crystal	symmetry	system	theory	remark	result
SnCo$_{5}$Fe$_{3}$Ta$_{3}$	Cm	-	DFT (PBEsol)	-	average volume per atom 12.5 Å³ per atom
Ir$_{12}$TiHf$_{3}$	P4/mmm	neutral interstitial C atom, supercell size: 32 atoms, reference: pure elements	DFT (PBEsol)	-	E$_{form}$ 0.07 eV
Ag2CuSnSe4	I-4	(100) surface, 11.7 Å film	r²SCAN+D3(BJ)	-	electron affinity 5.21 eV
Bi$_{4}$Y$_{5}$Se	I4/m	(100) slab, 9.7 Å thick film	r²SCAN+D3(BJ)-ATM+SOC	doubtful: it includes the strain energy of another functional's geometry	E$_{surf}$ 0.89 J/m²
Nb8Ni	I4/mmm	(110) surface, 13.5 Å film	DFT (PBEsol)	-	D(E) averaged from about 0.2 eV below to about 0.2 eV above E$_{F}$ 1.132 states/eV per atom
Rh$_{6}$WMg	P4/mmm	neutral W on the Rh site (site 1 of 2), supercell size: 32 atoms, reference: pure elements	OFR2	doubtful: it includes the strain energy of another functional's geometry	E$_{form}$ 0.64 eV
NbTi	I4/mmm	neutral Nb vacancy (site 2 of 2), 32-atom supercell, Ti-rich conditions	DFT (r2SCAN)	-	E$_{form}$ 2.29 eV
Al$_{2}$AgSrSi	Imm2	-	DFT (r2SCAN)	-	average volume per atom 20.8 Å³ per atom
SbTeCl	-	two-dimensional crystal	HSE06+D3(BJ)	doubtful	E$_{vac}$ − E$_{VBM}$ 5.98 eV
Ta2NbMo3	P4/mmm	neutral Mo-on-Ta antisite, 24-atom cell, from the pure elements	DFT (PBEsol)	-	E$_{form}$ 0.20 eV
InNa$_{5}$S$_{4}$	P2$_{1}$/m	Sn dopant on an In site, 1 in every 4 substituted	DFT (PBEsol)	doubtful: the moment doesn't fit the electron count, so bands are partly filled on this k-mesh	cell spin magnetic moment 0.750 μ_B; largest on-site spin moment 0.134 μ_B
Ni$_{5}$Mn	Cmmm	(100) slab, 5.2 Å thick film	PBEsol+DMFT	-	long-time d-shell moment in the paramagnet (maximum over sites) 3.955 μ_B; largest instantaneous d-electron local moment 4.034 μ_B
Ga$_{3}$PAs$_{2}$	Pm	neutral As vacancy (site 2 of 4), supercell size: 24 atoms, reference: pure elements	hybrid DFT (HSE06)	doubtful: it includes the strain energy of another functional's geometry	E$_{form}$ 3.46 eV
AlAg$_{6}$	C2/m	(001) slab, 12.6 Å thick film	mBEEF	doubtful: it includes the strain energy of another functional's geometry	E$_{surf}$ 0.84 J/m²
GaNiF$_{6}$	R$\bar{3}$	-	DFT (r2SCAN)	doubtful: the run may have ended in a false, metastable or unconverged electronic or spin state	D(E) averaged from about 0.2 eV below to about 0.2 eV above E$_{F}$ 0.796 states/eV per atom; spin polarisation near the Fermi level 16.10 %
Sn$_{2}$Zr$_{2}$S$_{7}$Se	Pm	-	PET-MAD-S 1.6+D3(BJ) (machine-learned potential)	without LO-TO splitting	ω$_{max}$(Γ) 340 cm-1
TiLiSi$_{2}$O$_{6}$ clinopyroxene	C2/c	(001) slab, 9.9 Å thick film	DFT (PBEsol)	-	largest on-site spin moment 0.000 μ_B
Sc$_{2}$S$_{2}$Te	Immm	-	MACE-MPA-0 (machine-learned potential)	-	frequency of the lowest Γ-point optical mode (negative values denote imaginary frequencies) 48.33 cm-1
In4Ga2As5Sb	P2	neutral As vacancy (site 2 of 3), 24-atom cell	WC	-	calculated E$_{LUMO}$ − E$_{HOMO}$ 0.000 eV
GaYSe$_{2}$	R$\bar{3}$m	-	PET-OMat-S (machine-learned potential)	-	G$_{H}$ 24.18 GPa; Hill Young's modulus E$_{H}$ 59.77 GPa; elastic stiffness c11 72.75 GPa; elastic stiffness c12 19.37 GPa; elastic stiffness c13 24.02 GPa; elastic stiffness c33 59.56 GPa
Pd2AgCuIn	R3m	(11-20) surface, 8.7 Å film	hybrid DFT (HSE06)	doubtful: the cells may differ in a second way, such as a distortion that only some of them made, so their differences needn't come from the stated change	work function Φ 4.17 eV
BaTa2Se6	C2/m	-	hybrid DFT (HSE06)	-	average volume per atom 30.8 Å³ per atom
LiK$_{5}$Sb$_{2}$	R$\bar{3}$m	Cd dopant on a Li site, 1 in every 4 substituted	r²SCAN+rVV10	doubtful	ΔE$_{sub}$ 1.08 eV
NaPdPS4	Fmmm	neutral P-on-S antisite, 28-atom cell, from the pure elements	DFT (r2SCAN)	-	E$_{form}$ 1.63 eV